Calculated properties

At the LDA level, BeCd4Se2Te3 (Cm) (remark: doubtful: it includes the strain energy of another functional's geometry) shows an energy of formation of -0.40 eV/atom.
At the PBE level, wolframite-type ScTaO4 (P2/c) (remark: doubtful: it includes the strain energy of another functional's geometry) shows an energy of formation of -3.17 eV/atom.
Measurements on MgFe2O4 (Fd-3m) find a formation enthalpy of -1428 kJ/mol (α, cubic). At the r2SCAN level, MgFe2O4 (Fd-3m) (remark: not the ground state; doubtful: it includes the strain energy of another functional's geometry) shows an energy of formation of -2.02 eV/atom.
At the PBE level, Hf2Ni2Al (P4/mbm) shows an energy of formation of -0.58 eV/atom.
At the MACE-MPA-0+D3(BJ) (machine-learned potential) level, Zn2GaAl3O8 (R-3m) shows an energy of formation of -2.62 eV/atom.
At the rev-vdW-DF2 level, SnAsSe3 (R-3) shows an energy of formation of -0.13 eV/atom.
According to PBE, Cu4Mn2SnPtS8 (Amm2) (remark: doubtful: it includes the strain energy of another functional's geometry) has an energy of formation of -0.32 eV/atom.
At the PBE level, Ga2NAs (R3m) shows an energy of formation of -0.05 eV/atom.